First-principles data

We ran HSE06 on rhombohedral RbK2Cu3As2 in R-3m, No. 166 and found that its computed widest gap near the Fermi level is 2.065 eV and its computed gap between filled and empty levels is 2.065 eV.
We ran r²SCAN+D3(BJ)-ATM on a neutral Kr(i) center in rhombohedral BiAlF6 in R-3, No. 148 (periodic cell with 32 atoms) and found that its computed widest gap near the Fermi level is 5.563 eV and its computed gap between filled and empty levels is 5.563 eV.